crystal & symmetry & case & functional & result \\
\hline
Fe3Pt2Ni5 & P4/mmm & Co substituting for Ni (site 2 of 3), 10% Co & PBEsol & lattice constant a 2.588 Å; lattice constant c 17.54 Å; mean distance from the doped site to its 12 nearest neighbours 2.559 Å; change in volume per atom 0.021 % \\
Ni5Co3Ge8 & Pm & antimony on the germanium site (SbGe) (site 2 of 8), on 1 of 16 sublattice sites & r2SCAN-L & density of states within about 0.4 eV of the Fermi level 0.385 states/eV per atom \\